1. monoclinic HfSbSiSe6 (C2/m, monoclinic): HSE06+D3 total magnetic moment per atom 0.00 μ_B/atom